Calculated properties

HSE06 on r²SCAN geometries gives Na interstitial at the C-core 90° basal Shockley partial dislocation in silicon carbide in No. 186 (4H polytype, Burgers vector 1/3⟨1-100⟩, line along ⟨11-20⟩, glide plane (0001), core structure: glide set, with the single-period reconstruction, one defect per 12.3 Å of line) (remark: the same calculation in r2SCAN missed its lab check in Si; the clean core has a lower form, which was corrected for) an E_b to the dislocation (E_b > 0 attractive), E_F − E_VBM = 0.51 eV of 2.11 eV and an E_b to the dislocation (E_b > 0 attractive), E_F − E_VBM = 2.61 eV of 3.03 eV.
HSE06 on r²SCAN geometries gives beryllium interstitial at the In-core 90-degree Shockley partial in indium phosphide in No. 216 (Burgers vector 1/6⟨112⟩, line along ⟨110⟩, glide plane (111), core structure: glide set, with the double-period reconstruction, one defect per 16.7 Å of line) (remark: the same calculation in r2SCAN missed its lab check in Si; the clean core has a lower form, which was corrected for; the core shifts or is rebuilt, so it depends on the defects' spacing; includes the potential of a charged line, which depends on the cell) an E_b to the dislocation (q = +2, E_b > 0 attractive) of 1.55 eV.